Task: estimate the r2SCAN+rVV10, from the Fermi surface result for Sc₁₃Os₃Te₈ (P4̄n2).
Answer: mean plasma frequency 1.11 eV

Q: What does r2SCAN+U give for MnSiO3 (P21/c)?
A: The shear modulus is 48 GPa and the E is 121 GPa.

Q: What does HSE06 hybrid DFT give for Tl₂SnBr₆ (Fm3̄m)?
A: The calculated band gap is 2.17 eV.

Task: estimate the HSE06 hybrid DFT result for GdAu₃O₆ (Pmmn).
Answer: calculated band gap 2.74 eV

Task: estimate the strained cells' stresses (r2SCAN) result for ZnWN₂ (P6₃/mmc).
Answer: longitudinal elastic constant supplied to AMSET 457 GPa

Q: What does r2SCAN+U give for AlVO4 (P2/c)?
A: The mean atomic volume is 14.9 Å³/atom.

Task: estimate the r2SCAN meta-GGA result for Pd₃Au₂Cd (P3̄m1).
Answer: mean atomic volume 16.4 Å³/atom

Q: What does r2SCAN meta-GGA give for Lu₅Y₅Ni₄Pt₄Au₂Sn₂Bi₄Sb₄ (I4̄)?
A: The net magnetic moment μ is 0.00 Bohr magnetons per atom.

Q: What does r2SCAN meta-GGA give for LiTlS (P4/nmm)?
A: The mean atomic volume is 22.2 Å³/atom.

Q: What does G0W0@r2SCAN (with r2SCAN's spin-orbit coupling added) give for BaTa₂O₆ (Fm3̄m)?
A: The calculated minimum direct band gap (G0W0+SOC) is 3.54 eV and the calculated Eg,dir − Eg (G0W0+SOC) is 0.00 eV.

Q: What does r2SCAN meta-GGA give for YSb₃Se₆(101̄) surface (P2₁/m)?
A: The surface formation energy is 0.12 J/m2.

Q: What does Boltzmann equation in r2SCAN+U give for GdCuO2 (R-3m) (temperature: 300, grain: 50)?
A: The mean relative phonon linewidth at 300 K (BTE, r2SCAN+U) is 2.10 % and the wave-like tunneling fraction of the lattice thermal conductivity at 300 K from the Boltzmann transport equation with r2SCAN+U is 0.64 %.

Q: What does r2SCAN meta-GGA give for Ca₆Sn₂NH (Fm3̄m) (temperature: 600, doping: 19)?
A: The n-type complexity factor Nv*K* at 600 K and n = 10¹⁹ cm⁻³ is 2.2, the best-to-worst-axis S²σ ratio at 600 K, at the electron concentration that maximises the best-axis S²σ is 1.0, the Fermi surface complexity factor at a hole concentration of 10¹⁹ cm⁻³ and 600 K is 3.7 and the ratio of the maximum p-type power factor along the best axis to the worst-axis power factor at the same carrier concentration and 600 K is 1.0.

Q: What does r2SCAN meta-GGA give for Li18ZnNi3Mn4(CO3)8F18 (P3)?
A: The shear modulus is 49 GPa and the E is 125 GPa.

Q: What does r2SCAN meta-GGA give for Mg₅SiAs₂ (R3̄m)?
A: The mean atomic volume is 21.2 Å³/atom.

Q: What does r2SCAN meta-GGA give for V₃WN₄ (P6̄m2)?
A: The electrical resistivity at 300 K is 11.0 μΩ-cm.

Q: What does r2SCAN+rVV10, harmonic give for HfGaSb (Fdd2) (element: Sb)?
A: The one-dimensional root-mean-square displacement of antimony at 298 K from dispersion-corrected r2SCAN is 0.071 Å.

Task: estimate the isotropic Eliashberg theory in PBEsol result for InGeTe₂ (R3̄m).
Answer: isotropic Eliashberg Tc 4.5 K

Task: estimate the DD-r2SCANH with spin-orbit coupling result for LiAsSeS (Cc).
Answer: calculated band gap 1.65 eV

Q: What does full matrix elements in PBEsol, on HSE06's bands give for zinc-blende BP (F-43m) (carriers: both)?
A: The electron mobility μe (full matrix elements) is 1700 cm²/(V s) and the μh from full matrix elements is 1100 cm²/(V s).

Task: estimate the r2SCAN meta-GGA result for Ba₂La₂Nd₂Mg₃HfTa₂O₁₈ (P2₁/c).
Answer: bulk modulus B0 148 GPa

Q: What does r2SCAN meta-GGA give for Cs₂Se₆O₁₂(SeO₄) (P3)?
A: The mean atomic volume is 22.4 Å³/atom.

Task: estimate the r2SCAN meta-GGA result for InGaAl₂Bi₃As (Pmm2).
Answer: ΔEf -0.12 eV per atom

Task: estimate the r2SCAN+U result for NiTi₂O₅ (Cmcm).
Answer: shear modulus 75 GPa and E 197 GPa

Task: estimate the r2SCAN meta-GGA result for Nb₄WSi₃ (I4/mcm).
Answer: net magnetic moment μ 0.00 Bohr magnetons per atom

Task: estimate the r2SCAN+rVV10 result for Y₂SnTe₄ (P4/mmm).
Answer: ΔEf -1.11 eV per atom

Task: estimate the Boltzmann equation in PET-OMat, on a structure that the potential relaxed and DFT didn't result for TaVO4 (I41md) (temperature: 300, grain: 50).
Answer: average κL at 300 K (MLIP, BTE) 8.75 W/m·K, MLIP-BTE lattice thermal conductivity κL in the best-conducting direction at 300 K 9.85 W/m·K, lattice contribution to the thermal conductivity at 300 K, minimized over direction (Boltzmann equation, ML interatomic potential) 8.20 W/m·K, max/min LTC anisotropy at 300 K (MLIP-BTE) 1.20, MLIP-BTE average κ_lat at 300 K with no isotope scattering 8.75 W/m·K and average phonon broadening relative to mode frequency at 300 K from the BTE with a machine-learning force field 1.92 %

Task: estimate the HSE06 hybrid DFT result for LiGaSi₂As₄ (I4̄2m).
Answer: net magnetic moment μ 0.00 Bohr magnetons per atom

Q: What does r2SCAN meta-GGA give for AlB2-type CaB₂?
A: The mean atomic volume is 12.2 Å³/atom.

Task: estimate the DFT (PBEsol) result for Ni₃Ga₂Ge (P6̄m2).
Answer: net magnetic moment μ 0.00 Bohr magnetons per atom

Task: estimate the Boltzmann equation in PET-MAD, on a structure that the potential relaxed and DFT didn't result for Na₂AgAuO₄ (P2/m) (temperature: 300).
Answer: off-diagonal fraction κOD/κL at 300 K (phonon Boltzmann transport, MLFF) 2.25 %, Γ_4ph/Γ_total of heat-carrying modes (300 K, BTE, ML potential) 10.6 %, mean free path above which phonons carry half of the heat at 300 K (Boltzmann transport, machine-learned potential) 30.0 nm, a-axis lattice thermal conductivity at 300 K (BTE, machine-learned potential) 2.84 W/m·K, bb component of the lattice thermal conductivity tensor at 300 K (BTE with MLIP force constants) 32.61 W/m·K and c-axis κ_lat at 300 K from Boltzmann transport with a machine-learned force field 4.49 W/m·K

Q: What does HSE06 hybrid DFT give for MgGa₂GeN₄ (I4̄)?
A: The calculated band gap is 3.29 eV.